Calculated properties

1. tetragonal CsAuH3 [I4/mmm]: DD-r2SCANH calculated widest band gap in the vicinity of the Fermi level 4.532 eV, calculated energy gap between occupied and unoccupied states 4.532 eV
2. cubic AgBC4N4 [P-43m], Cu_Ag, 1 in 4: DFT-HSE06 calculated widest band gap in the vicinity of the Fermi level 4.981 eV, calculated energy gap between occupied and unoccupied states 4.981 eV
3. WMo2VTe8 [P-6m2]: DFT (LDA) (remark: doubtful: the moment doesn't fit the electron count, so bands are partly filled on this k-mesh) maximum local spin moment 0.853 Bohr magnetons
4. monoclinic Ba2LaN2 [C2/m]: r2SCAN+D3(BJ) V/N 27.1 A^3/atom
5. Cd4ZnSe4Te [C2]: DFT-r2SCAN mh* (harmonic average over directions) 0.259 m_e
6. InVO4-I, Ge_O (site 4 of 5), 1 in 16: HISS calculated widest band gap in the vicinity of the Fermi level 2.857 eV, calculated energy gap between occupied and unoccupied states 2.857 eV, M_tot per cell 2 Bohr magnetons
7. hexagonal MgTi5 (11-20) [P-6m2], 8.8 Å film: SG4 DOS within ~0.2 eV of EF 1.274 states/eV per atom
8. trigonal Ge2Si [P-3m1]: DFT-HSE06 calculated widest band gap in the vicinity of the Fermi level 1.036 eV, calculated energy gap between occupied and unoccupied states 1.036 eV
9. tetragonal Ca4GaSb [P4/mmm]: r2SCAN+SOC DOS within ~0.4 eV of EF 0.388 states/eV per atom
10. LiTaO3 [Cmcm], (010) surface, 7.5 Å film: SCAN calculated bandgap 0.00 eV [measured: bulk LiTaO3 (R3c): band gap = 4.7 eV]
11. Ga5P2AsSb2 [Imm2]: r2SCAN+rVV10 heat of formation -0.31 eV/atom
12. chalcopyrite AgInS2 [I-42d], Y_Ag, 1 in 8: DFT-HSE06 (remark: doubtful: it includes the strain energy of another functional's geometry) substitution energy -1.15 eV